orthorhombic Al4Sr2Ba (space group Immm, No. 71)
functional: DFT-r2SCAN
400–700 nm absorption cross section per volume of a sphere in water in the small-particle limit: 22 μm²/μm³
700–1350 nm absorption cross section per volume of a sphere in water in the small-particle limit: 7.0 μm²/μm³

tetragonal Ir2NbTa (space group P4/mmm, No. 123)
functional: DFT-r2SCAN
400–700 nm absorption cross section per volume of a sphere in water in the small-particle limit: 8.0 μm²/μm³
700–1350 nm absorption cross section per volume of a sphere in water in the small-particle limit: 7.6 μm²/μm³

tetragonal titanium monosulfide (space group I4_1md, No. 109)
functional: DFT-r2SCAN
400–700 nm absorption cross section per volume of a sphere in water in the small-particle limit: 15 μm²/μm³
700–1350 nm absorption cross section per volume of a sphere in water in the small-particle limit: 4.5 μm²/μm³

orthorhombic CuRhY2 (space group Amm2, No. 38)
functional: DFT-r2SCAN
400–700 nm absorption cross section per volume of a sphere in water in the small-particle limit: 18 μm²/μm³
700–1350 nm absorption cross section per volume of a sphere in water in the small-particle limit: 5.7 μm²/μm³

hexagonal In3AuPd5 (space group P6_3/mcm, No. 193)
functional: DFT-r2SCAN
400–700 nm absorption cross section per volume of a sphere in water in the small-particle limit: 28 μm²/μm³
700–1350 nm absorption cross section per volume of a sphere in water in the small-particle limit: 4.4 μm²/μm³

hexagonal GaAuBa (space group P-6m2, No. 187)
functional: DFT-r2SCAN
400–700 nm absorption cross section per volume of a sphere in water in the small-particle limit: 38 μm²/μm³
700–1350 nm absorption cross section per volume of a sphere in water in the small-particle limit: 7.1 μm²/μm³

tetragonal Al5CuIr4 (space group P4/mmm, No. 123)
functional: DFT-r2SCAN
400–700 nm absorption cross section per volume of a sphere in water in the small-particle limit: 18 μm²/μm³
700–1350 nm absorption cross section per volume of a sphere in water in the small-particle limit: 4.6 μm²/μm³

orthorhombic In6HfMg5 (space group Immm, No. 71)
functional: DFT-r2SCAN
400–700 nm absorption cross section per volume of a sphere in water in the small-particle limit: 9.8 μm²/μm³
700–1350 nm absorption cross section per volume of a sphere in water in the small-particle limit: 3.0 μm²/μm³

triclinic Au3Sb2Te2 (space group P-1, No. 2)
functional: r2SCAN+rVV10
400–700 nm absorption cross section per volume of a sphere in water in the small-particle limit: 14 μm²/μm³
700–1350 nm absorption cross section per volume of a sphere in water in the small-particle limit: 5.0 μm²/μm³

tetragonal SnPd5Li2 (space group I4/mmm, No. 139)
functional: DFT-r2SCAN
400–700 nm absorption cross section per volume of a sphere in water in the small-particle limit: 19 μm²/μm³
700–1350 nm absorption cross section per volume of a sphere in water in the small-particle limit: 5.7 μm²/μm³

rhombohedral Bi2Ag4Sr (space group R-3m, No. 166)
functional: DFT-r2SCAN
400–700 nm absorption cross section per volume of a sphere in water in the small-particle limit: 13 μm²/μm³
700–1350 nm absorption cross section per volume of a sphere in water in the small-particle limit: 3.0 μm²/μm³

IrPt2 (space group P-3m1)
functional: DFT-r2SCAN
400–700 nm absorption cross section per volume of a sphere in water in the small-particle limit: 9.4 μm²/μm³
700–1350 nm absorption cross section per volume of a sphere in water in the small-particle limit: 1.5 μm²/μm³